Computed values

1. Rh2Te in #189: r2SCAN wavelength of the reflectance dip 600 nm, reflectance at the dip minimum 50 %
2. Y2N in #164: r2SCAN+rVV10 wavelength of the reflectance dip 570 nm, reflectance at the dip minimum 22 %
3. Zr5Hf in #189: r2SCAN wavelength of the reflectance dip 740 nm, reflectance at the dip minimum 60 %
4. TaCa6O8 in #225: r2SCAN wavelength of the reflectance dip 700 nm, reflectance at the dip minimum 1 %
5. Ni4MgP3 in #123: r2SCAN wavelength of the reflectance dip 540 nm, reflectance at the dip minimum 35 %
6. YPdPtAl in P63mc: r2SCAN wavelength of the reflectance dip 490 nm, reflectance at the dip minimum 37 %
7. ZnZr2N in #166: r2SCAN wavelength of the reflectance dip 700 nm, reflectance at the dip minimum 55 %
8. InZnPdZr in #216: r2SCAN wavelength of the reflectance dip 400 nm, reflectance at the dip minimum 41 %
9. SnZnCaSr in #216: r2SCAN wavelength of the reflectance dip 510 nm, reflectance at the dip minimum 45 %
10. La3Rh2 in P-3m1: r2SCAN wavelength of the reflectance dip 460 nm, reflectance at the dip minimum 48 %
11. Zn2AuBa in #160: r2SCAN wavelength of the reflectance dip 420 nm, reflectance at the dip minimum 26 %
12. Pd2ScLa2 in #127: r2SCAN wavelength of the reflectance dip 400 nm, reflectance at the dip minimum 44 %
13. MgNi2Zn in Fm-3m: r2SCAN wavelength of the reflectance dip 420 nm, reflectance at the dip minimum 34 %
14. Ag2YLaAs4 in #99: r2SCAN wavelength of the reflectance dip 430 nm, reflectance at the dip minimum 40 %
15. diyttrium carbide in #164: r2SCAN+rVV10 wavelength of the reflectance dip 400 nm, reflectance at the dip minimum 27 %
16. Sn6Ru4Sm in #121: r2SCAN wavelength of the reflectance dip 610 nm, reflectance at the dip minimum 43 %
17. Zr4Hf3MgN8 in #166: r2SCAN wavelength of the reflectance dip 420 nm, reflectance at the dip minimum 9 %
18. Au5GeSb4 in #139: r2SCAN wavelength of the reflectance dip 560 nm, reflectance at the dip minimum 78 %
19. AlIrCrTi in #216: r2SCAN wavelength of the reflectance dip 480 nm, reflectance at the dip minimum 47 %
20. lead in #229: r2SCAN wavelength of the reflectance dip 530 nm, reflectance at the dip minimum 64 %
21. Pt2AgSe4 in #227: r2SCAN wavelength of the reflectance dip 560 nm, reflectance at the dip minimum 38 %
22. Al4La3Si6 in #164: r2SCAN wavelength of the reflectance dip 650 nm, reflectance at the dip minimum 42 %
23. MgCuSn in P-62m: r2SCAN wavelength of the reflectance dip 660 nm, reflectance at the dip minimum 67 %
24. Sn2In3IrCa3 in #189: r2SCAN wavelength of the reflectance dip 440 nm, reflectance at the dip minimum 43 %
25. PtRhSr2 in #38: r2SCAN wavelength of the reflectance dip 520 nm, reflectance at the dip minimum 38 %
26. PdZr2Sb3 in #115: r2SCAN wavelength of the reflectance dip 470 nm, reflectance at the dip minimum 44 %
27. Zn3CaSi in #74: r2SCAN wavelength of the reflectance dip 670 nm, reflectance at the dip minimum 48 %
28. Sc4GeSiC in #63: r2SCAN wavelength of the reflectance dip 400 nm, reflectance at the dip minimum 39 %
29. BiCa2S in #166: r2SCAN+rVV10 wavelength of the reflectance dip 490 nm, reflectance at the dip minimum 18 %
30. Ga3IrScY2Ge2 in #38: r2SCAN wavelength of the reflectance dip 560 nm, reflectance at the dip minimum 49 %
31. InZnPtZr in #216: r2SCAN wavelength of the reflectance dip 610 nm, reflectance at the dip minimum 45 %
32. GaCuBa in #198: r2SCAN wavelength of the reflectance dip 400 nm, reflectance at the dip minimum 43 %